First-principles data

monoclinic hafnium oxide (P2_1/c), W–vacancy complex (W_Hf–V_O), at the O site with 4 Hf neighbors (average distance 2.20 Å), spin moment 1 μB in the +1 charge state and 2 μB in the 0 charge state by DD-r²SCAN (remark: such values missed their lab check) -> Eem for electron capture at q = +1 (vertical, if radiative) 1.61 eV, vertical excitation energy from the defect level to the CBM, initial charge state 0 3.37 eV
monoclinic zirconia (P2_1/c), Ba substitutional on Zr (Ba_Zr), net magnetization 1 μB (q = +1), 0 μB (q = 0) by HISS (remark: the same atoms are lower as another defect; such values missed their lab check) -> Eem for electron capture at q = +1 (vertical, if radiative) 3.41 eV